Calculated properties

Q: What does PBEsol give for AsBaPRh₂(1 0 0) surface [I4mm] (5.9 Å thick film)?
A: The E_vac − EF is 3.95 eV.

Task: estimate the PW91 result for CuGe₂Ir(0 1 0) surface [Pnnm] (6.6 Å thick film).
Answer: E_vac − EF 4.34 eV

Task: estimate the LDA result for the (110) surface of TiVC2 [P4/mmm] (16.8 Å film).
Answer: E_vac − EF 4.44 eV

Task: estimate the AM05 result for BaMg₂(10-10) surface [P6₃/mmc] (16.8 Å thick film).
Answer: E_vac − EF 1.18 eV

Task: estimate the RPBE result for a free-standing 2D crystal of S₄Se₃TeTi₄ [P3m1] (3 monolayers).
Answer: E_vac − EF 5.33 eV

Task: estimate the PBE result for the (110) surface of WGeSi [I4mm] (11.6 Å film).
Answer: E_vac − EF 4.35 eV

Task: estimate the PBE result for NZr₂(1 0 0) surface [P4₂/mnm] (8.1 Å thick film).
Answer: E_vac − EF 2.50 eV

Task: estimate the PBEsol result for the (11-20) surface of CoAl [P-6m2] (6.8 Å film).
Answer: E_vac − EF 4.26 eV

Q: What does r2SCAN give for ordered Zr₁.₅Ti₀.₅N(0 1 0) surface [Amm2] (15.4 Å thick film)?
A: The E_vac − EF is 3.35 eV.

Task: estimate the MS2 result for a substitutional S impurity at the P site (S(P)) in a sheet of BP (on 1 of 16 sublattice sites).
Answer: E_vac − EF 3.84 eV

Q: What does PBEsol give for AgTh₂(1 0 1) surface [I4/mcm] (11.3 Å thick film)?
A: The E_vac − EF is 3.37 eV.

Task: estimate the SCAN result for the (11-20) surface of LiGaGe [P63mc] (6.3 Å film).
Answer: E_vac − EF 4.58 eV

Task: estimate the revPBE result for Cu₄Zn(1 1 0) surface [I4/m] (8.2 Å thick film).
Answer: E_vac − EF 3.80 eV

Task: estimate the PBEsol result for Be₂GeLiPb(1 0 0) surface [P4/nmm] (3.9 Å thick film).
Answer: E_vac − EF 4.27 eV

Task: estimate the PBE result for CrMoN₂(10-10) surface [P6₃/mmc] (9.6 Å thick film) (remark: doubtful).
Answer: E_vac − EF 4.80 eV

Task: estimate the WC result for tetragonal C₂La(0 0 1) surface (16.3 Å thick film).
Answer: E_vac − EF 4.10 eV